Calculated properties

At the DFT (PBEsol) level, rhombohedral Na4BaBi2 in R-3m, no. 166 shows a formation energy of -0.55 eV/atom.